tetragonal KLiSe [P4/nmm], on the lattice of KLiTe; PBEsol (remark: without LO-TO splitting); ω_max(Γ): 324 cm-1
rutile SnO₂ [P4₂/mnm], +2.25% biaxial strain in the (001) plane, other dimensions held; PBE (remark: doubtful: the gap is so narrow that the bands may be inverted); electron band mass: 0.14 m₀ [experiment: unstrained SnO2 (P42/mnm): electron mass = 0.3 m_e (density-of-states)]